Computed values

compound & method & remark & result \\
\hline
gas-phase reaction NBr2 → NBr + Br & r2SCAN-D4//PBE0-D3(BJ) & not checked against measurements & ΔH$_{diss}$(298 K) of the bond 159.5 kJ/mol \\
gas-phase reaction BiH2Ph → BiH2 + Ph & ωB97M-V//PBE0-D3(BJ) & not checked against measurements & ΔH$_{diss}$(298 K) of the bond 240.3 kJ/mol; Gibbs free energy of reaction at 298 K and 1 bar 194 kJ/mol; Gibbs free energy of reaction at 500 K and 1 bar 162 kJ/mol; Gibbs free energy of reaction at 700 K and 1 bar 131 kJ/mol \\
gas-phase reaction MoPhCl5 → MoCl5 + Ph & ωB97M(2)//PBE0-D3(BJ) & not checked against measurements & ΔH$_{diss}$(298 K) of the bond 96.4 kJ/mol \\
gas-phase reaction MoO2H2 → MoO2H + H & r2SCAN-D4//PBE0-D3(BJ) & not checked against measurements & ΔH$_{diss}$(298 K) of the bond 295.8 kJ/mol \\
gas-phase reaction TeCl(NH2) → TeCl + NH2 & r2SCAN-D4//PBE0-D3(BJ) & not checked against measurements; spin-orbit coupling is treated only roughly & ΔH$_{diss}$(298 K) of the bond 222.7 kJ/mol \\
the gas-phase reaction Hf(NH2)(OMe)3 → Hf(OMe)3 + NH2 & CCSD(T)//PBE0-D3(BJ) & not checked against measurements & ΔH$_{diss}$(298 K) of the bond 426.3 kJ/mol \\
the gas-phase reaction GeH2F2 → GeH2F + F & CCSD(T)//PBE0-D3(BJ) & - & ΔH$_{diss}$(298 K) of the bond 542.1 kJ/mol \\
gas-phase reaction AlMe2(CH2tBu) → AlMe2 + CH2tBu & CCSD(T)//PBE0-D3(BJ) & not checked against measurements & ΔH$_{diss}$(298 K) of the bond 330.7 kJ/mol \\
gas-phase reaction Y(allyl)3 → Y(allyl)2 + allyl & ωB97M(2)//PBE0-D3(BJ) & not checked against measurements & ΔH$_{diss}$(298 K) of the bond 309.6 kJ/mol \\
the gas-phase reaction TaF3Cl2 → TaF3Cl + Cl & ωB97M-V//PBE0-D3(BJ) & - & ΔH$_{diss}$(298 K) of the bond 398.7 kJ/mol; Gibbs free energy of reaction at 298 K and 1 bar 355 kJ/mol; Gibbs free energy of reaction at 500 K and 1 bar 324 kJ/mol; Gibbs free energy of reaction at 700 K and 1 bar 293 kJ/mol \\
gas-phase reaction SnH3F → SnH2F + H & r2SCAN-D4//PBE0-D3(BJ) & - & ΔH$_{diss}$(298 K) of the bond 301.7 kJ/mol \\
gas-phase reaction Ni(CO)3(SMe2) → Ni(CO)3 + Me2S & CCSD(T)//PBE0-D3(BJ) & - & ΔH$_{diss}$(298 K) of the bond 94.5 kJ/mol \\